Simulation summary

crystal; functional; remark; result
cubic La(110)/TiSi2(021) (Cmcm) interface, fit 3; r²SCAN+rVV10; -; "interfacial work of separation 2.95 J m-2; shortest film–substrate distance 2.90 angstrom; Φ(La) − Φ(TiSi2) -1.98 eV"
tetragonal Na2HgO2(001)/hexagonal ZnO(10-10) interface; r²SCAN+rVV10; -; "interfacial work of separation 0.886 J m-2; shortest film–substrate distance 2.06 angstrom; interface dipole (ID) -2.44 eV"
P63mc AlN(10-10) on Fm-3m PbSe(100); r²SCAN+rVV10; -; "interfacial work of separation 0.917 J m-2; shortest film–substrate distance 2.39 angstrom; interface dipole (ID) 0.191 eV"
cubic CaO(100)/rhombohedral BaGeF6(01-12) interface, fit 2; r²SCAN+rVV10; -; "interfacial work of separation 0.417 J m-2; shortest film–substrate distance 2.24 angstrom; interface dipole (ID) -1.02 eV"
P-3m1 La2O2S(0001) on F-43m GaAs(111)B; r²SCAN+rVV10 with HSE06 band edges; -; "VBO (La2O2S − GaAs) -1.80 eV; CBO (La2O2S − GaAs) 0.978 eV"
fcc Al(110)/orthorhombic BaH2(001) interface, fit 3; r²SCAN+rVV10; -; "shortest film–substrate distance 1.74 angstrom; interface dipole (ID) 2.72 eV"
P-62m Pd2Si(0001) on Fm-3m CeO2(111); r²SCAN+rVV10; -; "shortest film–substrate distance 1.70 angstrom; interface dipole (ID) 0.0186 eV"
Cu contact on Ga2AsSb(001); r²SCAN with HSE06 band edges; "this method failed a lab check: a barrier's change between two contacts on one III–V crystal; this method failed a lab check: a barrier's change between two nitrides or other such compounds on Si or Ge"; "n-type Schottky barrier height 0.157 eV; p-type Schottky barrier height 0.254 eV"
CsCl-type PrCd(110)/fluorite-type PtIn2(110) interface; r²SCAN+rVV10; -; "interfacial work of separation 2.07 J m-2; shortest film–substrate distance 2.76 angstrom; Φ(PrCd) − Φ(PtIn2) -1.02 eV"
Pm-3m YAg(110) on Fd-3m ZnRh2O4(110); r²SCAN+rVV10; -; "shortest film–substrate distance 2.11 angstrom; interface dipole (ID) -0.783 eV"
fcc Pt(111)/emplectite BiCuS2(001) interface; r²SCAN+rVV10 with HSE06 band edges; this method failed a lab check: a barrier's change between two metals on one substrate; "n-type Schottky barrier height 0.236 eV; p-type Schottky barrier height 0.966 eV"
tetragonal AlInP2(100) [zincblende (110)]/ferroelectric orthorhombic HfO2(110) interface; r²SCAN+rVV10 with HSE06 band edges; -; "VBO (AlInP2 − HfO2) 3.04 eV; CBO (AlInP2 − HfO2) -0.816 eV"